First-principles data

HSE06 run on orthorhombic Pb3S4Sr (Cmmm) finished: theoretical band gap = 1.19 eV